DFT results

Compound & Space group & System & Method & Remark & Result \\
\hline
the reaction Zn(C2H5)* → Zn* + C2H5* on Mo(110) & - & - & r2SCAN+rVV10//rev-vdW-DF2 & this method puts whole depositions too far uphill & reaction energy with each species adsorbed separately -0.82 eV \\
amorphous ternary oxide containing indium and zinc in a mole ratio of 1 to 1 & - & O atom (bonded to 3 In and 1 Zn; 3.58 Å from the defect) at interstitial H (charge -1; as a hydroxyl; nearest metals In at 2.6 Å, In at 2.6 Å, Zn at 2.7 Å, In at 2.7 Å and In at 2.9 Å) & r2SCAN & such values missed their lab check; a learned potential made the glass; it may ionize in a larger cell; metals trap two of the electrons, and in HSE06 such forms are almost never as stable as charge +1 & ¹⁷O quadrupolar coupling constant C_Q -1.22 MHz; EFG asymmetry parameter η 0.81 \\
InGaZnO$_{4}$ (amorphous) & - & O atom (bonded to 1 In and 2 Zn; 3.79 Å from the defect) at interstitial H (charge +1; as a hydroxyl; nearest metals In at 2.5 Å, Ga at 2.5 Å, Zn at 2.5 Å, In at 2.5 Å and In at 3.0 Å) & HSE06 on r2SCAN geometries & such values missed their lab check; a learned potential made the glass & ¹⁷O quadrupolar coupling constant C_Q 6.09 MHz \\
amorphous SiO2 with 4.1 OH per nm² & - & gain peak (mostly the rock of CH3 bonded to C) in the infrared difference spectrum (after less before, reacting groups only, field normal to the surface, 20 cm-1 line width) of the step O-H* + Hf(NEtMe)4 → O-Hf(NEtMe)3* + HNEtMe, 1.5 nm² cell & r2SCAN+rVV10 & not checked against measurements; one small patch, and a learned potential made the glass; the product may have lower forms & increase in infrared intensity per cell (equivalent single line of the same height) 20 km/mol \\
amorphous ternary oxide containing indium and gallium in a mole ratio of 1 to 1 & - & Ga atom (bonded to 4 O; 3.58 Å from the defect) at interstitial H (charge -1; as H on metal; nearest metals Ga at 1.5 Å, In at 1.9 Å, In at 3.1 Å, Ga at 3.2 Å and Ga at 3.2 Å) & LAK on r2SCAN geometries & such values missed their lab check; a learned potential made the glass; usually not the lowest form at this charge & ⁷¹Ga quadrupole coupling C_Q (eQV_zz/h) 33.6 MHz \\
CuYAs$_{2}$ & P4/nmm, No. 129 & r2SCAN structure & PBEsol + Boltzmann transport with a constant relaxation time & the same calculation in r2SCAN missed its lab check on Hall coefficients for a constant mean free path; the mean Hall coefficient's sign depends on the scattering that is assumed; so anisotropic that a polycrystal's value can lie far from the mean & ordinary R$_{H}$ at 295 K (H ∥ a, low-field limit, negative if electron-like) -8.83 ×10⁻¹⁰ m³/C; low-field ordinary R$_{H}$ (295 K, H ∥ c) 0.357 ×10⁻¹⁰ m³/C; ordinary ⟨R$_{H}$⟩ (295 K, B → 0, orientation average) -5.77 ×10⁻¹⁰ m³/C \\
amorphous ternary oxide containing indium and gallium in a mole ratio of 3 to 1 & - & In atom (bonded to 5 O and 1 H; to 5 O without the defect; 2.09 Å from the defect) at an O vacancy holding one H (charge +1; as H on metal; the missing O was bonded to 4 In; nearest metals In at 2.1 Å, In at 2.2 Å, In at 2.3 Å, In at 3.0 Å and Ga at 3.3 Å) & r2SCAN & such values missed their lab check, which had only other elements; a learned potential made the glass & ¹¹⁵In quadrupolar coupling constant C_Q 100 MHz; EFG asymmetry parameter η 0.55 \\
gaseous AlH(NHMe)⁺ & - & cation of: hydrido(methylamido)aluminium & ωB97M-V//ωB97X-D3(BJ) & - & 2S+1 (ground state) 1 \\
Me-amd adsorbed on Al/Rh-terminated RhAl(110) & - & Me-amd: N,N'-dimethylacetamidinate & RPBE//rev-vdW-DF2 & the same calculation in rev-vdW-DF2 missed its lab check & formation energy E$_{f}$ with respect to gaseous CH$_{4}$, NH$_{3}$ and H$_{2}$ 5.15 eV \\
hydrogen-covered silicon (111) surface & - & reaction H* + H* → H2(g) (recombinative desorption) at two neighbouring top atoms (Ge-H and Ge-H), 1.15 nm² cell & HSE06-D3(BJ)//r2SCAN+rVV10 & not checked against measurements & reaction energy with products at infinite separation 1.82 eV; ΔE$_{r}$ to the adsorbed product state, prior to desorption 1.75 eV; desorption energy of the gaseous product 0.07 eV \\
a-HfO$_{2}$ (6.7 OH/nm²) & - & O atom (bonded to H and O; accepting an H bond from O, donating an H bond to O) of intact adsorbed H2O2, coverage 0.84 per nm² & HSE06 ΔSCF on r2SCAN+rVV10 geometries & its lab check passed, but had no case like this; one small patch, and a learned potential made the glass; less sure, as electrons probably drifted into a level that the hole pulls down & O 1s binding energy (referenced to the vacuum level of the adsorbate-free surface, calibrated to one measured line) 538.07 eV; O 1s CLS relative to the substrate component 3.72 eV \\
bare TiN(100) surface & - & surface Ti atom (bonded to 5 N, and to N of the adsorbate; 0.1 Å below the adsorbate-free surface's top heavy atom; one of 2 alike) beside intact adsorbed SiH(NMe2)3, coverage 0.86 per nm² & r2SCAN on r2SCAN+rVV10 geometries & - & ground-state Bader charge of Ti 1.82 e; Bader charge on core-ionised Ti, counting the hole's positive charge 1.45 e; max–min spread in initial-state Ti 2p3/2 chemical shifts among like atoms 0.16 eV \\
wz-GaN:Mg,Ti with 16.7% Mg and 16.7% Ti as percentages of all cation sites & - & (0001) film at -2% biaxial strain, one quasi-random Ga32Mg8Ti8N48 cell & r2SCAN+rVV10 & not checked against measurements & clamped static relative permittivity perpendicular to the c axis 10.37; static dielectric tensor component ε$_{33}$ at fixed strain 11.88 \\
second transition state in the aqueous cleavage of the Si-O bond of Si(NH2)(OH)2-OSiH3 (a cluster model of silicon oxynitride) by acid hydrolysis with H3O⁺ & - & 3 further explicit waters, etchant at 1 mol/L, associative path; at this point: H transfer & ωB97M-V/SMD//B3LYP-D4 & - & Si-O Wiberg bond order (bond to the leaving group) 0.69; intrinsic atomic orbital (IAO) charge on the Si center 1.88 e; leaving-oxygen IAO charge -1.02 e \\
non-crystalline In–Ga–Zn oxide with [In]:[Ga]:[Zn] = 1:2:1 & - & In atom (bonded to 6 O; 3.84 Å from the defect) at an O vacancy holding one H (charge -1; as H on metal; the missing O was bonded to 1 In, 2 Ga and 1 Zn; nearest metals Ga at 1.8 Å, In at 2.0 Å, In at 2.2 Å, Zn at 2.5 Å and In at 3.2 Å) & HSE06 on r2SCAN geometries & such values missed their lab check, which had only other elements; a learned potential made the glass; the structure isn't a minimum in HSE06; metals trap two of the electrons, and in HSE06 such forms are almost never as stable as charge +1 & ¹¹⁵In quadrupolar coupling constant C_Q 134 MHz \\
unsupported (001) nanosheet comprising 6 cationic layers of orthorhombic Pca21-HfO$_{2}$ & - & polar axis c, 1×2 cell, with 2 × (OH⁻ added on the positive face and H⁺ added on the negative face), doped with 1 Mg for Hf and 1 O vacancy per 52 Å² cell, dopants in the outermost cation layer at the polarization's positive face & r2SCAN+rVV10 & not checked against measurements & average effective coordination number of Mg 4.5; mean Mg–ligand bond length 2.021 angstrom; ⟨q$_{Bader}$⟩ of Mg 1.69 e; minimum distance between Mg and the oxygen vacancy 2.30 angstrom; change in bond vectors far from the dopant atoms (mean) 0.01 angstrom \\
gas-phase abstraction Ni(acac)2 + Cl → Ni(CH3C(O)CHC(CH2)O)(acac) + HCl & - & acac: acetylacetonate & transition-state theory with Eckart tunneling on ωB97M-V//ωB97X-D3(BJ) & not checked against measurements; a ground state's spin is unsure & log10 k at 100 °C (high-pressure limit, k in cm³ molecule⁻¹ s⁻¹) -11.2; log10 k at 200 °C (high-pressure limit, k in cm³ molecule⁻¹ s⁻¹) -11.4; log10 k at 300 °C (high-pressure limit, k in cm³ molecule⁻¹ s⁻¹) -11.5; log10 k at 400 °C (high-pressure limit, k in cm³ molecule⁻¹ s⁻¹) -11.5 \\
LiAl$_{3}$ & Pm$\bar{3}$m, No. 221 & stoichiometric crystal & RPBE + transition-state theory with r2SCAN vibrations & the same calculation in r2SCAN missed its lab check on diffusion in compounds; a lower path may exist & E$_{a}$ of the formula-unit net-transport diffusivity (not tracer) at 300 °C 1.62 eV; log10 D of whole formula units (D in cm²/s, net transport, not tracer) at 100 °C -22.7; log10 D of whole formula units (D in cm²/s, net transport, not tracer) at 300 °C -14.8; log10 D of whole formula units (D in cm²/s, net transport, not tracer) at 400 °C -12.7 \\
Sn$_{4}$Zn$_{2}$Li$_{3}$ & P6$_{3}$/mmc, No. 194 & r2SCAN structure & PBEsol + Boltzmann transport with a constant mean free path & not checked against measurements & transverse orbital magnetoresistance Δρ/ρ at Bλ = 100 T nm (averaged over three axes) 3.8 %; transverse orbital magnetoresistance Δρ/ρ at Bλ = 1000 T nm (averaged over three axes) 65 %; orbital contribution to the longitudinal magnetoresistance at Bλ = 100 T nm, averaged over x, y and z 1.3 %; orbital contribution to the longitudinal magnetoresistance at Bλ = 1000 T nm, averaged over x, y and z 13 % \\
amorphous ternary oxide containing gallium and zinc in a mole ratio of 1 to 1 & - & O atom (bonded to 1 Ga and 2 Zn; 3.42 Å from the defect) at an O vacancy (charge 0; the missing O was bonded to 1 Ga and 3 Zn; nearest metals Ga at 1.6 Å, Zn at 1.8 Å, Zn at 2.5 Å, Zn at 2.7 Å and Ga at 3.6 Å) & r2SCAN & not checked against measurements; a learned potential made the glass; with the core hole its sign may differ & initial-state ΔBE(O 1s) vs. the O mean in the defect-free film -0.47 eV; defect-induced initial-state shift in the O 1s binding energy of the same atom 0.00 eV \\
4H-SiC & P63mc & interstitial C, 4H polytype, charge +1, spin 1/2, about C1 symmetry, nucleus: Si with 4 C at 1.82 to 1.87 Å, 1.82 Å from the atom with the most spin & PBEsol on HSE06 geometries & the isotropic part lacks core polarization & isotropic HFCC of ²⁹Si -31.8 MHz; anisotropic part b of the silicon-29 hyperfine interaction (where A∥ = a + 2b) -4.37 MHz \\
clean (0001) surface of β-Si$_{3}$N$_{4}$ & - & Cl atom (bonded to Si of the surface; Cl-surface Si 2.05 Å) of the adsorbed product of the step HfCl3* → HfCl2* + Cl* (earlier: HfCl4 dissociates at its bond to Cl), coverage 0.67 per nm² & r2SCAN ΔSCF on r2SCAN+rVV10 geometries & its lab check passed, but had no case like this; the surface is metastable, as it has a lower form; the product may have lower forms & Cl 2p3/2 binding energy (referenced to the vacuum level of the adsorbate-free surface, calibrated to one measured line) 203.91 eV \\
Pd$_{3}$NaH$_{2}$ & Cmmm, No. 65 & r2SCAN structure, axes c < a < b & PBEsol & - & Sharvin conductance per unit area through the (001) plane 0.652 ×10¹⁵ S/m²; Sharvin conductance per unit area through the (100) plane 0.390 ×10¹⁵ S/m²; Sharvin conductance per unit area through the (010) plane 0.493 ×10¹⁵ S/m²; Sharvin conductance per unit area through the (110) plane 0.399 ×10¹⁵ S/m²; Sharvin conductance per unit area through the (101) plane 0.612 ×10¹⁵ S/m²; Sharvin conductance per unit area through the (011) plane 0.630 ×10¹⁵ S/m² \\
amorphous ternary oxide containing gallium and zinc in a mole ratio of 2 to 1 & - & O atom (neighbours Ga at 1.86 Å (which has 3 O), Ga at 1.87 Å (4 O), Ga at 2.06 Å (5 O); 2.69 Å from the defect) at an O vacancy holding one H (charge 0; as H on metal; the missing O was bonded to 2 Ga and 1 Zn; nearest metals Ga at 1.6 Å, Ga at 1.8 Å, Zn at 2.1 Å, Ga at 3.2 Å and Ga at 3.3 Å) & r2SCAN & not checked against measurements; a learned potential made the glass; this form is never the stable one in HSE06 & A$_{iso}$(¹⁷O) -50.3 MHz; principal value of A(¹⁷O) with the smallest magnitude -36.1 MHz; intermediate-magnitude principal value of the ¹⁷O hyperfine tensor -36.7 MHz; ¹⁷O hyperfine coupling A$_{zz}$ (largest-magnitude principal value) -78.0 MHz \\